Calculated properties

Crystal & Space group & System & Method & Result \\
\hline
Mg3GeSi4N8 & C2, no. 5 & neutral Mg monovacancy (V_Mg) (site 2 of 2), supercell of 32 atoms & r2SCANh & calculated largest E_g near the Fermi energy 1.826 eV; calculated energy of the lowest unoccupied state relative to the highest occupied state 1.826 eV \\
Ga4AsP2Bi & P-42m, no. 111 & - & HSE06 & ΔE_f -0.29 eV atom⁻¹ \\